With r2SCAN-D4//PBE0-D3(BJ), we obtain for the gas-phase reaction La(iPr)3 → LaH(iPr)2 + propene (remark: not checked against measurements; the saddle lies below the separated products) an activation enthalpy at 298 K (one step) of 64.7 kJ/mol.

With PBE0-D3(BJ), we obtain for the gas-phase reaction Ir(EtCp)(cod) → IrH(cod) + cyclo[C(CHCH3)CHCHCHCH] (cod: 1,5-cyclooctadiene) (remark: the same calculation in ωB97M-V missed its lab check on main-group barriers; the saddle lies below the separated products) an activation enthalpy at 298 K (one step) of 309.7 kJ/mol and an activation entropy at 298 K and 1 bar (one step) of 6 J/(mol K).

Calculations on the gas-phase reaction SnMe3Et → SnHMe3 + C2H4 with CCSD(T)//PBE0-D3(BJ) (remark: not checked against measurements) yield an activation enthalpy at 298 K (one step) of 333.1 kJ/mol.

Calculations on the gas-phase reaction SiMe3(OMe) + HF → SiMe3F + MeOH with CCSD(T)//PBE0-D3(BJ) (remark: not checked against measurements; the barrier from the reactants' complex may be much higher) yield an activation enthalpy at 298 K (one step, from separated reactants) of 76.1 kJ/mol.